Computed values

- LiMn3O6 [C2/m]: LDA+U maximum spin magnetic moment on a single atom 3.815 μ_B
- SnSiC2 [Pmm2]: rev-vdW-DF2 average DOS within approximately ±0.2 eV of the Fermi level 0.336 states/eV per atom, mean Fermi velocity ⟨vF⟩ 6.467 10⁵ m/s
- orthorhombic C₁₃H₆F₃I₂N [P2₁2₁2₁, #19]: HSE06+D3 me* 4.40 m_e
- hexagonal AcCsTe₂ [P6₃/mmc, #194]: HSEsol calculated minimum direct band gap 2.794 eV
- PbHgS2 [P3m1]: PET-OMat-S (machine-learned potential) lowest ω_opt(Γ) (< 0 if imaginary) 29.25 1/cm
- hexagonal SnSc₃N₂ [P6₃/mmc, #194]: DFT (LDA) average DOS within approximately ±0.4 eV of the Fermi level 0.240 states/eV per atom
- tetragonal AlIn₂AgLa [I4̄m2, #119]: DFT-r2SCAN density 6.910 g/cm3, mean distance to the closest neighbouring atom 2.901 Å, a 4.520 Å, lattice parameter c 11.84 Å, In-site bond length averaged over the 5 nearest neighbours 2.758 Å
- monoclinic WPS₅ [C2/c, #15]: DFT-HSE06 V/N 22 Å³/atom